Computed values

[DFT-PBEsol] OsAl2 in I4/mmm, -0.8% biaxial strain in the (001) plane (remark: without LO-TO splitting): highest zone-center phonon = 467 cm-1
[DFT (r2SCAN)] CuZn₃O₄ in Pm: density of states within about 0.2 eV of the Fermi level = 0.540 states/eV per atom
[PBE+D3(BJ)] CrVS₄ in P6̄m2, +1.5% biaxial strain parallel to (0001), zero out-of-plane strain: magnetic moment = 0.12 μB/atom
[WC] B2 FeCo: density of states within about 0.2 eV of the Fermi level = 0.757 states/eV per atom, spin polarisation near the Fermi level = -61.17 %, largest spin moment on one atom = 2.725 μB [expt.: ordered moment 2.8 μB (for Fe, ordered alloy, approximate, neutron diffraction and magnetization)]
[DFT (r2SCAN)] CuPt in P6̄m2: density of states within about 0.2 eV of the Fermi level = 0.390 states/eV per atom, mean Fermi velocity = 8.097 10⁵ m/s
[r²SCAN+rVV10] ZrVSe₂Te₂ in Pm, [010], [001] shear strain component = +6.75%: theoretical band gap = 0.00 eV
[PET-MAD-S 1.6 (machine-learned potential)] PbHgSSe in P3m1: formation energy = -0.35 eV/atom
[revTPSS] GaInAsSb in R3m: volume = 28.7 Å³/atom
[DFT-PBEsol] Pt₂LiZn in P4/mmm: theoretical band gap = 0.00 eV
[DFT-PBEsol] PdNi₃ in P4/mmm: lattice constant a = 2.576 Å, lattice constant c = 6.949 Å, density = 10.17 g/cm³, mean distance to the nearest neighbour = 2.463 Å
[DFT-PBEsol] L12 ScGa₃ in Pm3̄m: density of states within about 0.2 eV of the Fermi level = 0.434 states/eV per atom
[DFT-PBEsol] CdSn₅O₆, free-standing 2D crystal (remark: doubtful): electron affinity = 3.65 eV